DFT results

| formula | symmetry | theory | remark | result | observed |
|---|---|---|---|---|---|
| ordered Mg0.25Cd0.75O | Pm-3m, #221 | CHGNet 0.3.0 (machine-learned potential) | - | Voigt–Reuss–Hill shear modulus 43.50 GPa; polycrystalline Young's modulus (Hill) 117.6 GPa; ν (Hill average) 0.352; longitudinal sound velocity v_l (polycrystalline) 5.268 km s⁻¹; shear sound speed (polycrystalline) 2.518 km s⁻¹; Debye temperature from elastic constants 359.7 K | - |
| In9Al2GaN12 | P31m, #157 | PET-OMat-S (machine-learned potential) | - | Voigt–Reuss–Hill shear modulus 61.43 GPa; polycrystalline Young's modulus (Hill) 159.0 GPa; maximum phonon frequency at Γ (simulation cell) 692.3 1/cm; E_mix (ref. In3AlN4 and In3GaN4, both P3m1) -1.302 meV/atom | - |
| IrPd3 | P2_1/m, #11 | MACE-MPA-0 (machine-learned potential) | - | Voigt–Reuss–Hill shear modulus 76.65 GPa; polycrystalline Young's modulus (Hill) 203.7 GPa | - |
| BaZrPI | R3m, #160 | PET-OMat-S (machine-learned potential) | - | Voigt–Reuss–Hill shear modulus 20.70 GPa; polycrystalline Young's modulus (Hill) 53.18 GPa; elastic tensor component C11 75.44 GPa; elastic tensor component C12 21.30 GPa; elastic tensor component C13 28.82 GPa; elastic tensor component C33 61.56 GPa | - |
| ordered HgS0.5Se0.5 | P6_3mc, #186 | DFT-PBE | doubtful | Voigt–Reuss–Hill shear modulus 13.61 GPa; polycrystalline Young's modulus (Hill) 37.19 GPa; elastic tensor component C11 65.01 GPa; elastic tensor component C12 40.89 GPa; elastic tensor component C13 31.86 GPa; elastic tensor component C33 77.39 GPa | - |
| ordered BeZn0.5Cd0.5O2 | Pm, #6 | MACE-MPA-0 (machine-learned potential) | - | Voigt–Reuss–Hill shear modulus 62.32 GPa; polycrystalline Young's modulus (Hill) 163.0 GPa; maximum phonon frequency at Γ (simulation cell) 823.9 1/cm; E_mix (ref. BeZnO2 and BeCdO2, both Pmn21) 39.84 meV/atom | - |
| α-CsCl | - | DFT-PBE | - | Voigt–Reuss–Hill shear modulus 7.84 GPa; polycrystalline Young's modulus (Hill) 19.91 GPa; elastic tensor component C11 33.51 GPa; elastic tensor component C12 4.92 GPa; elastic tensor component C44 5.12 GPa; ν (Hill average) 0.270 | shear modulus 10.1 GPa, Young's modulus 25 GPa (cubic, polycrystal, 293 K), C11 36.4 GPa (cubic, 298 K), C12 9.2 GPa (CsCl structure, single crystal, 298 K, adiabatic, ultrasonic), C44 8.04 GPa (CsCl type, single crystal, 298 K, adiabatic), Poisson's ratio 0.27 (cubic, 293 K, polycrystal average from single-crystal data) |
| ordered W0.5Mo0.5SSe | Pm, #6 | PET-OMAD-S+D3(BJ) (machine-learned potential) | - | Voigt–Reuss–Hill shear modulus 47.49 GPa; polycrystalline Young's modulus (Hill) 117.8 GPa; ν (Hill average) 0.241 | - |